| Crystal | Symmetry | Method | Formation energy from the elements [eV/atom] |
|---|---|---|---|
| trigonal TiNb₃C₂ | #156 | DFT-r2SCAN | -0.64 |
| monoclinic ordered Na₂ZrSe₁.₅S₁.₅ | #8 | PET-OMat-S+D3(BJ) (machine-learned potential) | -1.38 |
| Al4N2AsSb | Pmm2 | DFT-HSE06 | -0.48 |
| cubic VNi₅ | #216 | rMS-RPBEl | -0.03 |
| orthorhombic Ag₅Zn | #47 | MACE-MPA-0 (machine-learned potential) | -0.02 |
| tetragonal LaRhAs | #109 | SCAN+rVV10 | -1.29 |
| rhombohedral BaIrGe₂ | #166 | DFT (LDA) | -0.57 |
| rhombohedral ordered In₀.₆Ga₀.₄As | #160 | DFT (LDA) | -0.25 |